Calculated properties

| Crystal | Space group | System | Method | Calculated min. direct gap [eV] | Energy relative to the unstrained structure [meV/atom] | Average in-plane normal stress (+ tensile, − compressive) [GPa] |
|---|---|---|---|---|---|---|
| C3Si | Pmma | +1.5% isotropic strain within the (001) plane | r2SCANh | 1.627 | 6.936 | 9.303 |